1. GeBi2Te4 in R-3m, -1.2% uniaxial strain along [1-100]: HSE06 computed VBM–CBM gap 1.02 eV; vs experiment: unstrained GeBi2Te4 (R-3m): band gap = 0.2 eV (0 K)
2. Sr₂CdPSb in Cmc2₁, #36: HSE06 lowest zone-centre optic mode frequency (negative when imaginary) 51.34 1/cm
3. SrY₂O₄ in Pnma, #62: AK13 average electronic part of the relative permittivity 3.734, polarization-averaged long-wavelength refractive index 1.932
4. Sr₂SH₂ in I4/mmm, #139, constrained to the Ba₂SH₂ lattice: HSE06 (remark: without LO-TO splitting) highest-frequency Γ mode without LO–TO splitting 858 1/cm